SnHgCu$_2$S$_2$Te$_2$ (#42), silver on the mercury site ($\mathrm{Ag_{Hg}}$), 1 in every 4 substituted; AM05 (remark: doubtful: it includes the strain energy of another functional's geometry); substitution energy: 0.27 eV
Al$_3$GaN$_4$ (#115), cadmium on the aluminum site ($\mathrm{Cd_{Al}}$) (site 2 of 2), 1 in every 24 substituted; r2SCAN+D3(BJ) (remark: doubtful: it includes the strain energy of another functional's geometry); substitution energy: 6.26 eV